Computed values

Q: What does r²SCAN with HSE06 band edges give for Cr on Zn's site in ZnWO4 (P2/c) (remark: further charges may be stable)?
A: The transition level ε(+/0) measured from the VBM is 3.73 eV and the transition level ε(+/0) measured down from the CBM is 0.66 eV.

Task: estimate the r²SCAN+rVV10 with HSE06 band edges result for the point defect Hᵢ in ZrSnF₆ (#13) (remark: further charges may be stable).
Answer: transition level ε(+/-) measured from the VBM 3.19 eV and transition level ε(+/-) measured down from the CBM 1.84 eV

Task: estimate the HSE06 hybrid DFT result for Al on C's site next to Mg on C's site in C (Fd-3m).
Answer: association energy (energy cost of separating the pair) for (Al_C-Mg_C)⁺ from Al_C⁰ + Mg_C⁺ 3.92 eV, association energy (energy cost of separating the pair) for (Al_C-Mg_C)⁰ from Al_C⁻ + Mg_C⁺ 3.97 eV and association energy (energy cost of separating the pair) for (Al_C-Mg_C)⁻ from Al_C⁻ + Mg_C⁰ 3.81 eV

Q: What does r²SCAN with HSE06 band edges give for P vacancy in arsenopyrite-type RhP2 (P21/c) (site 4e at 0.34 0.62 0.13) (remark: further charges may be stable)?
A: The transition level ε(+/0) measured from the VBM is 0.44 eV, the transition level ε(+/0) measured down from the CBM is 0.38 eV, the transition level ε(0/-) measured from the VBM is 0.60 eV and the transition level ε(0/-) measured down from the CBM is 0.22 eV.

Q: What does r²SCAN+rVV10 with HSE06 band edges give for the point defect Hᵢ in BaHgSe₂ (#26) (in the growth that favours it most)?
A: The E_f(q = +1, EF = E_VBM) is 0.21 eV and the E_f(q = -1, EF = E_VBM) is 2.62 eV.

Task: estimate the r²SCAN+rVV10 result for Ag(PF₆)₂ (#2).
Answer: exfoliation energy per unit area 13.5 meV Å⁻², energy cost per atom of exfoliating a layer 20 meV per atom, monolayer IP 10.37 eV and χ (monolayer) 9.22 eV

Q: What does r²SCAN+rVV10 with HSE06 band edges give for the point defect Va_Zn in ordered Hg₀.₇₅Zn₀.₂₅S (#215) (in the growth that favours it most) (remark: further charges may be stable)?
A: The defect formation energy E^f for a mid-gap Fermi level is 1.58 eV.

Task: estimate the DD-RSH-CAM result for the point defect Va_Sb in aluminium antimonide (#216) (remark: further charges may be stable).
Answer: transition level ε(-/3-) measured from the VBM 1.23 eV and transition level ε(-/3-) measured down from the CBM 0.57 eV

Q: What does HSE06 hybrid DFT give for the (100) surface of Zn4Se3S (P-43m) (ending in half a plane of Zn over 2 Se, from the bulk band edges)?
A: The electron affinity χ is 3.4 eV.

Q: What does r²SCAN with HSE06 band edges give for the point defect N_O in Ca₅Si₂O₈(CO₃) (#14) (site 4e at 0.26 0.7 0.21, in the growth that favours it most) (remark: further charges may be stable)?
A: The defect formation energy E^f for a mid-gap Fermi level is 1.48 eV.

Q: What does HSE06 hybrid DFT give for the (100) surface of InAl3P4 (P-43m) (ending in half a plane of InAl over 2 P, from the bulk band edges)?
A: The electron affinity χ is 3.5 eV.

Q: What does r2SCAN meta-GGA give for the (100) surface plane of NdZnAsO (#129) (terminated by NdZnAsO over NdZnAsO) (remark: 4f levels left out)?
A: The calculated surface bandgap Eg is 1.20 eV.

Task: estimate the r²SCAN+rVV10 with HSE06 band edges result for the point defect Hᵢ in Nb₃TeI₇ (#156) (in equilibrium with the phases into which the crystal would decompose).
Answer: E_f(q = +1, EF = E_VBM) 0.74 eV, E_f(q = 0, EF = E_VBM) 1.33 eV and E_f(q = -1, EF = E_VBM) 2.51 eV

Q: What does r²SCAN with HSE06 band edges give for the point defect Va_O in pyrochlore lanthanum zirconium oxide (site 48f at 0.42 0.12 0.12) (remark: further charges may be stable)?
A: The transition level ε(2+/+) measured from the VBM is 3.69 eV, the transition level ε(2+/+) measured down from the CBM is 1.91 eV, the transition level ε(+/0) measured from the VBM is 4.28 eV, the transition level ε(+/0) measured down from the CBM is 1.33 eV, the transition level ε(0/-) measured from the VBM is 4.53 eV and the transition level ε(0/-) measured down from the CBM is 1.08 eV.

Q: What does r²SCAN+rVV10 give for the (0001) surface plane of RbHoSe₂ (#166) (terminated by a half-occupied layer of Rb over Se) (remark: The ionisation energy lies outside the usual range, so it may be wrong)?
A: The change in distance of the outermost Rb atoms from the slab midplane on relaxation is -0.33 Å.

Task: estimate the r2SCAN meta-GGA result for the neutral point defect Va_Sn in Heusler Co₂MnSn (Sn-rich) (remark: ends as Co on Sn's site beside a vacancy of Co).
Answer: formation energy before relaxation 4.76 eV and total magnetic moment change ΔM 4.4 μ_B